[PET-OMAD-S (machine-learned potential)] TaIrZn2 (I-4m2), neutral Zn vacancy (site 2 of 2), 32-atom cell, from the pure elements: E_f = 0.47 eV